Calculated properties

At the GGA-PBEsol level, Ga-site Si (Si_Ga) (13-fold site) in VCo2Ga3 (space group P4/mmm, No. 123) (1 of 12 replaced) shows an energy of substitution of -0.46 eV.

According to HSE, Cd5InHg2Zn4S12 (space group Cm) (close pair) (remark: doubtful) has a computed max. energy gap near EF of 1.033 eV.

According to EAM (force field), the (11-20) facet of MgTi5 (space group P-6m2, No. 187) (5.8 Å thin film) has a surface energy σ of 1.32 J m⁻².

At the GGA-PBEsol level, a neutral Fe-site vacancy (V_Fe) (site 3 of 4) in Hf3Fe8Ga (space group Cm, No. 8) (supercell of 36 atoms) shows a DOS within ~0.4 eV of EF of 0.900 states/eV per atom, a spin polarisation of the electronic states near the Fermi level of -6.25 %, a total spin moment ms of the cell of 32.09 μ_B and a maximum local spin moment of 1.733 μ_B.